{"compound": "CdMgSrP₂", "space_group": "P2₁/m, monoclinic", "method": "DFT (r2SCAN)", "electronic permittivity by r2SCAN": 8.04}
{"compound": "CaSnF6", "space_group": "Fm-3m", "method": "DFT (r2SCAN)", "electronic permittivity by r2SCAN": 1.84}
{"compound": "BiMgZnO₆As", "space_group": "P2₁/m, monoclinic", "method": "DFT (r2SCAN)", "electronic permittivity by r2SCAN": 3.74}
{"compound": "Sr3Ga3Ge2TaO14", "space_group": "P321", "method": "DFT (r2SCAN)", "electronic permittivity by r2SCAN": 3.38}
{"compound": "Ca₃Ba₃Li₈Si₄N₁₂", "space_group": "C2, monoclinic", "method": "DFT (r2SCAN)", "electronic permittivity by r2SCAN": 4.99}
{"compound": "Al2TeO6", "space_group": "Pbcn", "method": "DFT (r2SCAN)", "electronic permittivity by r2SCAN": 3.59}
{"compound": "melilite-type ZnCa₂Ge₂O₇", "method": "DFT (r2SCAN)", "electronic permittivity by r2SCAN": 3.13}
{"compound": "InAg₃F₆", "space_group": "R3̄, rhombohedral", "method": "DFT (r2SCAN)", "electronic permittivity by r2SCAN": 3.07}
{"compound": "Tl2WO4", "space_group": "C2", "method": "DFT (r2SCAN)", "electronic permittivity by r2SCAN": 4.05}
{"compound": "Cu₂GeO₃", "space_group": "Cc, monoclinic", "method": "DFT (r2SCAN)", "electronic permittivity by r2SCAN": 5.85}
{"compound": "RhLaSe₃", "space_group": "Pnma, orthorhombic", "method": "DFT (r2SCAN)", "electronic permittivity by r2SCAN": 16.47}
{"compound": "orthorhombic CaGeO₃ perovskite", "method": "DFT (r2SCAN)", "electronic permittivity by r2SCAN": 4.08}